Calculated properties

gas-phase dissociative ionization e⁻ + 1,2,4,5-C6H2F4 → C6HF4 (SMILES Fc1[c]c(F)c(F)cc1F) + H⁺ + 2 e⁻, parent molecule: 1,2,4,5-tetrafluorobenzene by ωB97M-V//ωB97X-D3(BJ) => thermodynamic energy threshold E_thr at 0 K 18.53 eV
gas-phase dissociative electron attachment e⁻ + YCl2(SMe) → YCl2 + SMe⁻ by B2GP-PLYP-D3(BJ)//ωB97X-D3(BJ) (remark: not checked against measurements) => thermodynamic energy threshold E_thr at 0 K 2.00 eV